Calculated properties

β-gallium oxide, Ga-site Ca next to Ga-site Fe, charge +1, spin 3/2, on the Ga site with 6 O at a mean 2.00 Å and the Ga site with 6 O at a mean 2.00 Å, about C1 symmetry, nucleus: Fe with 6 O at 1.74 to 1.96 Å, part of the defect and with the most spin by DD-PBE0 on HSE06 geometries (remark: transition-metal guests' couplings missed their lab check; the ground state is unsure; the orbital term is left out, and may be large) → isotropic hyperfine constant a of iron-57 -14.8 MHz, ⁵⁷Fe dipolar hyperfine parameter A_dip (A∥ = A_iso + 2A_dip) -0.71 MHz